{"formula": "La₂MoTe₃O₁₂", "sg": "Pnma", "xc": "r2SCAN", "remark": "without LO-TO splitting", "highest-frequency Γ mode without LO–TO splitting [cm⁻¹]": 919}
{"formula": "ThTe₂I₂", "sg": "C2/m", "xc": "r2SCAN+rVV10", "remark": "without LO-TO splitting", "highest-frequency Γ mode without LO–TO splitting [cm⁻¹]": 205}